r2SCAN meta-GGA run on Fe3Pt2Ni [P4/mmm] (remark: not the ground state) finished: magnetic moment = 1.8 μB per atom